First-principles data

Compound; Space group; Case; Theory; Remark; Result
hafnon (HfSiO₄); -; Au at an interstitial site, in the lowest-lying minimum on its diffusion path; r2SCAN meta-GGA; "a rival form or path lies close; not checked against measurements"; "lowest eigenvalue of the elastic dipole tensor in charge state -1, with the Fermi level at the VBM (positive for lattice expansion) 17.3 eV; middle eigenvalue of the elastic dipole tensor, charge state -1, EF at the valence band maximum (positive for lattice expansion) 22.6 eV; maximum principal elastic dipole, charge -1, EF − E_VBM = 0 (positive for expansion) 26.4 eV"
cubic Rh; Fm-3m; pair of substitutional manganese (replacing rhodium) and interstitial oxygen atoms, supercell, N_sites = 108; RPBE on rescaled r²SCAN geometries; not checked against measurements; E_bind for the most energetically favourable geometry found (positive if bound) 0.656 eV
an extra H atom in amorphous Ta4N; -; in one cell, at the highest saddle of the easiest endless path, with nearby atoms Ta 1.79, Ta 1.92, Ta 1.98, N 2.04 Å away, without zero-point energy; r2SCAN meta-GGA; "not checked against measurements; for H in metallic glasses such barriers are mostly above the measured ones; a learned potential made the glass"; "permeability activation energy EΦ per atom referenced to H₂(g) 0.13 eV; diffusivity activation energy (Ea) 0.73 eV"
amorphous oxide of In and Ga in the atomic ratio 1:5; -; O atom (neighbours Ga at 1.85 Å (which has 4 O), Ga at 1.87 Å (4 O), In at 2.19 Å (6 O)), defect-free quenched configuration #5, spectral broadening 1 eV, measured ZnO peak used as the energy calibration standard; LAK with a full core hole on r²SCAN geometries; "not checked against measurements; a learned potential made the glass"; "peak absorption cross section at the oxygen K edge (1st peak out of 3) 1.20 Mb; absolute height of the 2nd of 3 peaks in the oxygen K-edge absorption spectrum 0.95 Mb; peak absorption cross section σ_peak at the oxygen K edge (3rd peak out of 3) 0.31 Mb"